crystal	symmetry	system	functional	result
Co₂Cu₃	Immm	(0 0 1) slab, 12.2 Å film	PBEsol	mean distance to the nearest neighbour 2.412 Å; distance between the film's outermost nuclei 10.92 Å; shortest distance between two atoms 2.402 Å
ZrGe₅N₈	R3̄m	-	HSE06@PBE	computed widest gap near the Fermi level 2.241 eV; computed gap between filled and empty levels 2.241 eV
MnCoPtNi	Imma	-	revPBE	net moment 1.27 μB/atom
Na₆SiTe	P6̄m2	(112̄0) slab, 13.3 Å film	PBE	surface energy 0.25 J/m2
Rb2CdCl4	I4/mmm	(100) surface, 10.4 Å film	PBEsol	computed band gap 3.24 eV
W3Au5	Im-3m	-	optB88-vdW	volume 17.2 Å³/atom
Zr₂PbSi	Pmn2₁	(1 0 0) slab, 4.0 Å film	PBE	mean distance to the nearest neighbour 2.772 Å; distance between the film's outermost nuclei 3.639 Å; shortest distance between two atoms 2.723 Å
LaIr2Si2	P4/nmm	(100) surface, 8.4 Å film	PBEsol	mean distance to the nearest neighbour 2.530 Å; distance between the film's outermost nuclei 6.360 Å; shortest distance between two atoms 2.348 Å
BaSrCl₄	P4/mmm	(1 0 1) slab, 8.2 Å film	PBEsol	electron affinity 1.88 eV
lonsdaleite Ge	-	(0001) slab, 13.4 Å film, hydrogen-capped	PET-OMAD-S (machine-learned potential)	surface energy relative to the bulk and H2 molecules 0.270 J/m²
B2 FeCo	Pm3̄m	(1 1 0) slab, 4.0 Å film	LDA	net moment 2.27 μB/atom
W₂Ag	P3̄m1	(112̄0) slab, 9.3 Å film	r2SCAN	density of states within about 0.2 eV of the Fermi level 0.820 states/eV per atom